DFT results

When Ag2 Ba4 O7 in P2_1/c (temperature: 600, carriers: holes, doping: 19) is calculated with r2SCAN+U, the p-type power factor anisotropy at 600 K (AMSET, best-axis peak over worst-axis value at the same doping) is 5.0, the p-type zT_max at 600 K for an assumed κ_lat is 0.13, the hole deformation potential is 0.8 eV, the ε∞ (AMSET input) is 6.2 and the static dielectric constant εs (AMSET input) is 16.6.